Computed values

Q: What does harmonic transition-state theory on optB88-vdW//rev-vdW-DF2 give for CH2C(CH)O* + O* → CHC(CH)O* + OH* on Ru(10-15) (remark: the same calculation in rev-vdW-DF2 missed its lab check on barriers)?
A: The log10 of the forward rate constant in s⁻¹ (200 °C, per site at unit coverages) is -3.8, the log10 of the forward rate constant in s⁻¹ (300 °C, per site at unit coverages) is -0.8, the log10 of the forward rate constant in s⁻¹ (400 °C, per site at unit coverages) is 1.3 and the log10 of the backward rate constant in s⁻¹ (300 °C, per site at unit coverages) is 2.5.